{"formula": "Ti2RuC", "sg": "P63/mmc, #194", "xc": "HSE06", "density of states within about 0.2 eV of the Fermi level [states/eV per atom]": 0.556, "shear modulus (Hill average) [GPa]": 76.28, "Young's modulus (Hill average) [GPa]": 205.9, "elastic constant C11 [GPa]": 400.6, "elastic constant C12 [GPa]": 122.5, "elastic constant C13 [GPa]": 155.3}
{"formula": "ordered Hf0.75Zr0.25O2", "sg": "I-42m, #121", "case": "biaxially strained by -1% in the (001) plane", "xc": "HSE06@PBE", "calculated smallest direct gap [eV]": 6.499}